Simulation summary

hexagonal InGa2As3 (P63mc) was studied in HSE03, where its theoretical VBM–CBM gap equals 0.52 eV.
Within rSCAN, orthorhombic zinc germanium nitride is found to have a reciprocal of the direction-averaged inverse hole effective mass of 0.480 mₑ.
trigonal ScB5N6 (P3m1) was studied in DFT-LDA (remark: doubtful), where its DOS within ~0.4 eV of E_F equals 0.103 states/eV per atom.
Within GGA-PBEsol, nickel is found to have a DOS within ~0.2 eV of E_F of 1.714 states/eV per atom, a Fermi-surface average of v_F of 2.814 10⁵ m/s, a spin polarisation of the electronic states near the Fermi level of -79.55 % and a maximum site-projected spin moment of 0.695 μ_B. Experimentally, it has an ordered moment of 0.6 μB (fcc, for Ni, 0 K, neutron diffraction).